Formula & Symmetry & Case & Method & Wavenumber of the lowest-lying optical phonon at the Brillouin zone centre (negative if imaginary) [cm^-1] \\
\hline
AgBSe2 & Cc, no. 9 & 4 GPa & HSE06 hybrid DFT & 32.95 \\